{"formula": "Ra2EuWO6", "sg": "Fm-3m", "xc": "r²SCAN", "2p-projected electron count per O site in the occupied bands": 4.9, "centre of gravity of the occupied O 2p states with respect to the Fermi energy [eV]": -4.86}
{"formula": "Ba₅PdAu₄", "sg": "P4/mmm", "xc": "r²SCAN", "shortest Ba–Pd distance [Å]": 3.37, "shortest Ba–Au distance [Å]": 3.43}
{"formula": "Ag₂Ga₄Al₃", "sg": "P1̄", "xc": "r²SCAN", "unscreened Drude ħω_p [eV]": 6.73, "minimum unscreened ħω_p over polarizations [eV]": 6.24, "position of the lowest plasmon resonance [eV]": 13.78, "localized surface plasmon resonance quality factor −ε_1/ε_2 at 633 nm": 0.89, "solar-weighted absorptance of an optically thick sample [%]": 18, "daylight transmittance of a 10 nm film [%]": 10}
{"formula": "NdTbCu₂O₂Se₂", "sg": "P4mm", "xc": "r²SCAN", "volume per atom [A^3/atom]": 17.0}
{"formula": "NH4YbP2O7", "sg": "P21/c", "xc": "r²SCAN", "2p-projected electron count per N site in the occupied bands": 4.2, "VBM-referenced center of mass of the occupied N 2p partial DOS [eV]": -7.47, "1s-projected electron count per H site in the occupied bands": 0.4, "VBM-referenced center of mass of the occupied H 1s partial DOS [eV]": -7.54, "5d-projected electron count per Yb site in the occupied bands": 1.1, "VBM-referenced center of mass of the occupied Yb 5d partial DOS [eV]": -3.73}
{"formula": "Y₂NiAg", "sg": "P4/mmm", "xc": "r²SCAN", "volume per atom [A^3/atom]": 21.4}
{"formula": "BaLaCoNbO₆", "sg": "P1", "xc": "r2SCAN+U", "valence-band separation E_v1 − E_v2 within the VBM spin channel [eV]": 0.07}
{"formula": "Er₂CoSi₂", "sg": "C2/m", "xc": "r²SCAN", "remark": "4f moments left out", "logarithmic volume derivative of the magnetic moment": 1.54, "B [GPa]": 107}